Calculated properties

Task: estimate the OFR2 result for Nb6GeSb (Pm-3).
Answer: volume 17.5 Å³ per atom

Task: estimate the DFT-r2SCAN result for Hg1 K2 Si1 Te4 (#121).
Answer: volume 33.8 Å³ per atom

Task: estimate the DFT-r2SCAN result for Cr2 Hf1 N2 V1 (#38) (remark: doubtful).
Answer: volume 11.7 Å³ per atom

Task: estimate the DFT (LDA) result for In2 Se1 Te1 (#186).
Answer: volume 30.7 Å³ per atom

Q: What does DFT-PBEsol give for O1 P3 Zr4 (#65)?
A: The volume is 16.5 Å³ per atom.

Q: What does PET-OMAD-S (machine-learned potential) give for Sr2CaPBi (P4/mmm) (at 1.5 GPa)?
A: The volume is 33.5 Å³ per atom.

Task: estimate the AM05 result for NbRuCo (P63/mmc).
Answer: volume 13.4 Å³ per atom

Q: What does DFT-r2SCAN give for Nb6 Pb1 S16 (#38)?
A: The volume is 23.1 Å³ per atom.

Task: estimate the DFT-r2SCAN result for Al3 Mo1 Ru4 (#123).
Answer: volume 13.6 Å³ per atom

Task: estimate the DFT-PBEsol result for La4ZnAg2Ga (R-3m).
Answer: volume 26.0 Å³ per atom

Task: estimate the PET-OMat-S (machine-learned potential) result for Al3 As2 In3 P4 (#156) ((0001) plane strained biaxially by +2%).
Answer: volume 25.2 Å³ per atom

Task: estimate the SevenNet-0 (machine-learned potential) result for Na2 Nb1 S4 V1 (#187).
Answer: volume 17.6 Å³ per atom